BiYIr4O12 in C2/m
functional: LDA
remark: doubtful: it includes the strain energy of another functional's geometry
heat of formation: -1.55 eV per atom

Pd7NiB4 in Cm
functional: HSE06
remark: doubtful: it includes the strain energy of another functional's geometry
heat of formation: -0.33 eV per atom

α-cristobalite beryllium fluoride
functional: PBEsol
heat of formation: -3.26 eV per atom
observed: BeF2 (alpha): formation enthalpy -1026.8 kJ/mol

AcBr2I in Cmcm
functional: LDA
remark: doubtful: it includes the strain energy of another functional's geometry
heat of formation: -2.26 eV per atom

In2PtSc in Cmcm
functional: r²SCAN+SOC
remark: doubtful: it includes the strain energy of another functional's geometry
heat of formation: -0.76 eV per atom

ZnBa2AsSb in Cmc2_1
functional: vdW-DF3-opt2
remark: doubtful: it includes the strain energy of another functional's geometry
heat of formation: -0.91 eV per atom

Ru3NiSr2Ge4 in C222
functional: PBEsol
remark: doubtful: it relaxed to a cell whose proportions differ from the given one's by over 8%
heat of formation: -0.52 eV per atom

LuClBr2 in C2/m
functional: rev-vdW-DF2
heat of formation: -2.20 eV per atom

Cu3CaSiGe3O12 in R-3
functional: MACE-MPA-0 (machine-learned potential)
heat of formation: -1.69 eV per atom

Al4Au4YSr3 in Pm
functional: r²SCAN
heat of formation: -0.70 eV per atom

Pd4Si in Fdd2
functional: optB88-vdW
remark: doubtful: it includes the strain energy of another functional's geometry
heat of formation: -0.35 eV per atom

AlAgNiTi3 in I4/mmm
functional: r²SCAN+rVV10
heat of formation: -0.17 eV per atom

CuLiNa10As4 in P2/m
functional: optPBE-vdW
remark: doubtful: it includes the strain energy of another functional's geometry
heat of formation: -0.43 eV per atom

PtCoSr2O6 in I4/m
functional: PBEsol
heat of formation: -1.65 eV per atom

RaPo3 in P4/mbm
functional: PBEsol
heat of formation: -0.74 eV per atom

Zn3Hf3N in Fd-3m
functional: rev-vdW-DF2
remark: doubtful: it includes the strain energy of another functional's geometry
heat of formation: -0.86 eV per atom

CuPt3Ni2Co4 in Cm
functional: PET-OMat-S (machine-learned potential)
heat of formation: -0.02 eV per atom

Nb2SC MAX phase
functional: PET-OMat-S (machine-learned potential)
heat of formation: -0.82 eV per atom

TaW3S2Se6 in P-6m2
functional: r²SCAN+D3(BJ)
heat of formation: -0.76 eV per atom

AlGaMgS3Te in P1
functional: PBEsol+D3(BJ)
heat of formation: -0.97 eV per atom

Cu3Ru3Nb2 in P-3m1
functional: r²SCAN
heat of formation: -0.11 eV per atom

InGeTe3 in P-31m
functional: rVV10
heat of formation: -0.16 eV per atom

Ga8Co4Mg4CaSr2Ba in I4/mmm
functional: MACE-MPA-0 (machine-learned potential)
heat of formation: -0.27 eV per atom

Mg2Cd2SeTe3 in Pm
functional: PBEsol
heat of formation: -0.66 eV per atom